DFT results

r2SCAN ΔSCF on r2SCAN+rVV10 geometries gives a surface O atom (bonded to 2 Ti, and to In of the adsorbate; level with the adsorbate-free surface's top heavy atom) beside intact adsorbed InMe3 on bare TiO2 anatase (101) surface (adsorption density 0.86 nm⁻²) (remark: its lab check passed, but had no case like this) a core-level O 1s binding energy (from the vacuum level of the adsorbate-free surface, calibrated to one measured line) of 535.66 eV, a core-level O 1s binding-energy shift (relative to the substrate's own line) of 0.08 eV, an initial-state part of the O 1s shift (relative to the substrate's own line) of -0.02 eV and a final-state (screening) part of the O 1s shift (relative to the substrate's own line) of 0.10 eV.

HSE06 ΔSCF on r2SCAN+rVV10 geometries gives a surface O atom (bonded to 3 Hf, and to Hf of the adsorbate; 1.1 Å below the adsorbate-free surface's top heavy atom) beside intact adsorbed Hf(OtBu)4 on monoclinic HfO2(-111) hydroxylated to 2.3 bridged and 2.3 terminal OH groups/nm² (adsorption density 0.57 nm⁻²) (remark: its lab check passed, but had no case like this) a core-level O 1s binding energy (from the vacuum level of the adsorbate-free surface, calibrated to one measured line) of 535.13 eV and a core-level O 1s binding-energy shift (relative to the substrate's own line) of -0.06 eV.

PBEsol ΔSCF on r2SCAN+rVV10 geometries predicts that a surface O atom (bonded to Zn, and to Si of the adsorbate; accepting an H bond from O; level with the adsorbate-free surface's top heavy atom) beside the adsorbed product of the step O-H* + SiCl4 → O-SiCl3* + HCl on hydroxylated wurtzite ZnO(10-10) slab with surface densities of 3.0 terminal OH, 3.0 bridging OH and 3.0 H2O per nm² (adsorption density 0.75 nm⁻²) (remark: its lab check passed, but had no case like this; the product may have lower forms) has a core-level O 1s binding energy (from the vacuum level of the adsorbate-free surface, calibrated to one measured line) of 535.78 eV and a core-level O 1s binding-energy shift (relative to the substrate's own line) of 0.73 eV.

HSE06 ΔSCF on r2SCAN+rVV10 geometries gives a surface O atom (bonded to H and Si, and to Si of the adsorbate; donating an H bond to O; level with the adsorbate-free surface's top heavy atom) beside intact adsorbed SiF2 on Si(100)-2×1 surface saturated with H–Si–Si–OH dimers, all oriented the same way within a row (adsorption density 0.85 nm⁻²) (remark: its lab check passed, but had no case like this; the surface is metastable, as it has a lower form; at best metastable, as a reacted form is lower) a core-level O 1s binding energy (from the vacuum level of the adsorbate-free surface, calibrated to one measured line) of 537.66 eV.

r2SCAN ΔSCF on r2SCAN+rVV10 geometries predicts that a surface O atom (bonded to Si, and to Si of the adsorbate; accepting an H bond from O; 0.2 Å below the adsorbate-free surface's top heavy atom) beside the adsorbed product of the step O-H* + SiH3(NiPr2) → O-SiH3* + HNiPr2 on α-quartz SiO2(10-10) with 7.6 vicinal silanols per nm² (adsorption density 0.76 nm⁻²) (remark: its lab check passed, but had no case like this; the product may have lower forms) has a core-level O 1s binding energy (from the vacuum level of the adsorbate-free surface, calibrated to one measured line) of 538.29 eV, a core-level O 1s binding-energy shift (relative to the substrate's own line) of 0.18 eV, an initial-state part of the O 1s shift (relative to the substrate's own line) of 0.21 eV and a final-state (screening) part of the O 1s shift (relative to the substrate's own line) of -0.03 eV.

r2SCAN ΔSCF on r2SCAN+rVV10 geometries gives an O atom (in CH3O; bonded to C, and to Si of the surface) of reacted MeOH (split into CH3O (on Si) and H (on C)) on adsorbate-free 4H-SiC(11-20) surface (adsorption density 0.93 nm⁻²) (remark: other products may be lower) a core-level O 1s binding energy (from the vacuum level of the adsorbate-free surface, calibrated to one measured line) of 536.65 eV.

HSE06 ΔSCF on r2SCAN+rVV10 geometries predicts that an O atom (in ClMoO2; bonded to Mo; one of 2 alike) of the adsorbed product of the step S-H* + MoO2Cl2 → S-MoO2Cl* + HCl on Ge(100)-2×1 surface saturated with H–Ge–Ge–SH dimers, all oriented the same way within a row (adsorption density 0.78 nm⁻²) (remark: its lab check passed, but had no case like this; the product may have lower forms; less sure, as electrons probably drifted into a level that the hole pulls down) has a core-level O 1s binding energy (from the vacuum level of the adsorbate-free surface, calibrated to one measured line) of 535.61 eV.

r2SCAN ΔSCF on r2SCAN+rVV10 geometries gives an O atom (in ClMoO2; bonded to Mo, and to 3 W of the surface) of reacted MoO2Cl2 (split into ClMoO2 (on W) and Cl (on W)) on O-covered W(110) (0.50 ML, threefold sites, 2×1) (adsorption density 0.88 nm⁻²) (remark: its lab check passed, but had no case like this; other products may be lower) a core-level O 1s binding energy (from the Fermi level, calibrated to one measured line) of 530.72 eV.

r2SCAN ΔSCF on r2SCAN+rVV10 geometries gives a surface O atom (bonded to H and Si, and to Al of the adsorbate; donating an H bond to N; 0.9 Å below the adsorbate-free surface's top heavy atom) beside intact adsorbed AlMe3 on amorphous Si2N2O with 1.7 NH2, 3.4 OH and 3.4 NH per nm² (coverage 0.85 per nm²) (remark: its lab check passed, but had no case like this; one small patch, and a learned potential made the glass; the surface is metastable, as it has a lower form) a core-level O 1s binding energy (from the vacuum level of the adsorbate-free surface, calibrated to one measured line) of 537.74 eV, a core-level O 1s binding-energy shift (relative to the substrate's own line) of 1.39 eV, an initial-state part of the O 1s shift (relative to the substrate's own line) of 0.98 eV and a final-state (screening) part of the O 1s shift (relative to the substrate's own line) of 0.41 eV.

PBEsol ΔSCF on r2SCAN+rVV10 geometries gives a surface O atom (bonded to 3 Ir, and to Si of the adsorbate; 0.3 Å above the adsorbate-free surface's top heavy atom) beside intact adsorbed SiBr4 on Ir(111), with a quarter layer of O in fcc hollows (2×2) (coverage 0.98 per nm²) (remark: its lab check passed, but had no case like this; at best metastable, as a reacted form is lower) a core-level O 1s binding energy (from the Fermi level, calibrated to one measured line) of 530.52 eV.

r2SCAN ΔSCF gives an O atom (bonded to 2 Hf at 1.89 to 2.12 Å and 1 Ta at 2.22 Å; 3.1 Å from the defect's centre; 2.0 Å into the monoclinic HfO2(001) from the electrode's outer plane) at Cl on O's site (2.2 Å into the monoclinic HfO2(001) from the electrode's outer plane) in a stack of monoclinic HfO2(001) sandwiched between TaN(001) electrodes (remark: atoms' shifts narrowly missed their lab check; one small model of the interface; the stack has a lower, rebuilt form; the oxide's binding energies are probably too high) a core-level O 1s binding energy (from the Fermi level, calibrated to one measured line) of 531.72 eV.

PBEsol ΔSCF on r2SCAN+rVV10 geometries predicts that a surface O atom (bonded to H and Al, and to Al of the adsorbate; donating an H bond to O; 0.2 Å above the adsorbate-free surface's top heavy atom) beside the adsorbed product of the step O-AlMe2* + O → O-AlMe(CH2)* + OH (earlier: AlMe3 monomer binds at O-H and loses Me as CH4) on surface-hydroxylated (0001) α-Al2O3 (areal density of bridging OH = 15.3 nm⁻²) (adsorption density 0.73 nm⁻²) (remark: its lab check passed, but had no case like this; the product may have lower forms) has a core-level O 1s binding energy (from the vacuum level of the adsorbate-free surface, calibrated to one measured line) of 536.14 eV and a core-level O 1s binding-energy shift (relative to the substrate's own line) of 1.80 eV.

PBEsol ΔSCF on r2SCAN geometries predicts that an O atom (bonded to 1 Si at 1.61 Å and 1 Ru at 2.04 Å with an angle of 146°; 2.1 Å from the defect's centre; 2.0 Å into the amorphous SiO2 from the electrode's outer plane) at an O vacancy (3.8 Å into the amorphous SiO2 from the electrode's outer plane) in a stack of amorphous SiO2 between Ru(0001) electrodes with 1.1 more O per nm² (remark: atoms' shifts narrowly missed their lab check; one small model of the interface; the oxide's binding energies are probably too high) has a core-level O 1s binding energy (from the Fermi level, calibrated to one measured line) of 529.97 eV.

r2SCAN ΔSCF on r2SCAN+rVV10 geometries predicts that an O atom (bonded to Ru, and to Ga of the surface; one of 2 alike) of intact adsorbed RuO4 on pristine GaAs(110) (adsorption density 0.74 nm⁻²) (remark: its lab check passed, but had no case like this; partly dissociated, with a bond stretched by over 18%; a bond of the surface opens) has a core-level O 1s binding energy (from the vacuum level of the adsorbate-free surface, calibrated to one measured line) of 534.38 eV.

HSE06 ΔSCF on r2SCAN+rVV10 geometries gives an O atom (bonded to Mo, and to La of the surface) of intact adsorbed MoO2Cl2 on hydroxylated hexagonal La2O3(0001) surface at a coverage of 10.0 OH nm⁻² (adsorption density 0.83 nm⁻²) (remark: its lab check passed, but had no case like this; one of several forms of this termination; the surface is metastable, as it has a lower form; partly dissociated, with a bond stretched by over 18%; a bond of the surface opens; a little less sure, as it converged slowly) a core-level O 1s binding energy (from the vacuum level of the adsorbate-free surface, calibrated to one measured line) of 534.23 eV.

HSE06 ΔSCF on r2SCAN+rVV10 geometries gives a surface O atom (bonded to H and Zr; accepting an H bond from N; 0.4 Å above the adsorbate-free surface's top heavy atom) beside intact adsorbed benzotriazole on (-111)-oriented monoclinic ZrO2 after surface hydroxylation (4.5 × 10¹⁴ OH/cm² in bridging sites) (adsorption density 0.75 nm⁻²) (remark: its lab check passed, but had no case like this; at best metastable, as a reacted form is lower; a bond of the surface opens) a core-level O 1s binding energy (from the vacuum level of the adsorbate-free surface, calibrated to one measured line) of 535.95 eV and a core-level O 1s binding-energy shift (relative to the substrate's own line) of 1.32 eV.